[r2SCAN meta-GGA] BaHfSi3O9 (space group P-6c2): theoretical density = 4.54 g/cm3, energy above the lowest-energy combination of other phases = -20 meV atom⁻¹, E_coh = 6.74 eV per atom
[r2SCAN meta-GGA] tetragonal CaNi4Cu2 (space group P4_2/mnm): theoretical density = 7.10 g/cm3, E_coh = 4.05 eV per atom, total DOS at the Fermi energy = 0.959 per eV per atom
[r2SCAN meta-GGA] monoclinic GaHf2N3 (space group P2_1/m): theoretical density = 8.45 g/cm3, E_coh = 6.33 eV per atom
[r2SCAN meta-GGA] CsCl-type OsAl: theoretical density = 13.40 g/cm3, E_coh = 6.30 eV per atom, total DOS at the Fermi energy = 0.619 per eV per atom [measured: density = 13.288 g/cm³ (X-ray)]
[r2SCAN meta-GGA] tetragonal Cs3Pb2F11 (space group I4/mmm): theoretical density = 4.71 g/cm3, energy above the lowest-energy combination of other phases = 18 meV atom⁻¹, E_coh = 3.63 eV per atom
[DFT (PBEsol)] maldonite (Au2Bi): theoretical density = 15.97 g/cm3, total DOS at the Fermi energy = 0.21 per eV per atom [measured: density = 15.891 g/cm³ (maldonite (Cu2Mg type), 298 K, X-ray diffraction)]
[r2SCAN meta-GGA] Ba2NiSi3 (space group P-62m): theoretical density = 4.62 g/cm3, energy above the lowest-energy combination of other phases = 66 meV atom⁻¹, E_coh = 4.27 eV per atom, total DOS at the Fermi energy = 0.25 per eV per atom
[r2SCAN+rVV10] tetragonal Tl2CuRhCl6 (space group I4/m): theoretical density = 5.87 g/cm3, E_coh = 3.26 eV per atom
[r2SCAN meta-GGA] TmYBC2 (space group I4mm): theoretical density = 6.92 g/cm3, energy above the lowest-energy combination of other phases = 9 meV atom⁻¹, total DOS at the Fermi energy = 0.42 per eV per atom
[r2SCAN meta-GGA] rhombohedral TlCuSc2Se4 (space group R3m): theoretical density = 5.89 g/cm3, energy above the lowest-energy combination of other phases = 12 meV atom⁻¹, E_coh = 4.38 eV per atom
[DFT (PBE)] tetragonal RbPt2Ge2 (space group I4/mmm): theoretical density = 8.27 g/cm3, energy above the lowest-energy combination of other phases = -11 meV atom⁻¹, E_coh = 4.29 eV per atom, total DOS at the Fermi energy = 0.56 per eV per atom
[r2SCAN+rVV10] cubic ThS2 (space group Fm-3m): theoretical density = 6.67 g/cm3, energy above the lowest-energy combination of other phases = 11 meV atom⁻¹, E_coh = 6.52 eV per atom [measured: ThS2 (Pnma): density = 7.36 g/cm³ (theoretical density), cohesive energy = 6.15 eV per atom (heats of formation)]
[r2SCAN meta-GGA] rhombohedral Mg3Ni2Rh2Sn5 (space group R3m): theoretical density = 6.96 g/cm3, E_coh = 3.78 eV per atom, total DOS at the Fermi energy = 0.342 per eV per atom
[r2SCAN+rVV10] tetragonal CsLaRh4As4 (space group P4/mmm): theoretical density = 7.68 g/cm3, energy above the lowest-energy combination of other phases = 60 meV atom⁻¹, E_coh = 4.89 eV per atom, total DOS at the Fermi energy = 0.45 per eV per atom
[r2SCAN meta-GGA] tetragonal ThRhSi3 (space group I4mm): theoretical density = 7.93 g/cm3, energy above the lowest-energy combination of other phases = -15 meV atom⁻¹, E_coh = 5.91 eV per atom, total DOS at the Fermi energy = 0.31 per eV per atom
[r2SCAN+D4] 2H-WS2: theoretical density = 7.53 g/cm3, energy above the lowest-energy combination of other phases = -921 meV atom⁻¹ [measured: density = 7.55 g/cm³ (hexagonal, x-ray)]
[r2SCAN meta-GGA] Nd2ZrC2Se (space group P63/mmc): theoretical density = 7.00 g/cm3, energy above the lowest-energy combination of other phases = 200 meV atom⁻¹, total DOS at the Fermi energy = 0.17 per eV per atom
[r2SCAN meta-GGA] orthorhombic Ni3Si5As (space group Imm2): theoretical density = 5.28 g/cm3, energy above the lowest-energy combination of other phases = 111 meV atom⁻¹, E_coh = 4.71 eV per atom, total DOS at the Fermi energy = 0.30 per eV per atom
[r2SCAN meta-GGA] orthorhombic BaNH (space group Pnma): theoretical density = 4.75 g/cm3, energy above the lowest-energy combination of other phases = -77 meV atom⁻¹, E_coh = 3.79 eV per atom
[r2SCAN+rVV10] orthorhombic TlSi3As3 (space group Pbam): theoretical density = 4.97 g/cm3, energy above the lowest-energy combination of other phases = -3 meV atom⁻¹, E_coh = 3.81 eV per atom
[r2SCAN meta-GGA] tetragonal PdCuZn2 (space group P4/mmm): theoretical density = 9.40 g/cm3, energy above the lowest-energy combination of other phases = 15 meV atom⁻¹, E_coh = 3.07 eV per atom, total DOS at the Fermi energy = 0.34 per eV per atom
[DFT-LDA] tetragonal YMg2Si2 (space group P4/mmm): theoretical density = 3.36 g/cm3, total DOS at the Fermi energy = 0.31 per eV per atom
[DFT (PBE)] tetragonal Ca2Ir (space group I4/mcm): theoretical density = 5.92 g/cm3, E_coh = 4.01 eV per atom, total DOS at the Fermi energy = 0.58 per eV per atom
[DFT (PBE)] La3Y (space group Pm-3m): theoretical density = 5.84 g/cm3, energy above the lowest-energy combination of other phases = 13 meV atom⁻¹, E_coh = 4.21 eV per atom, total DOS at the Fermi energy = 1.49 per eV per atom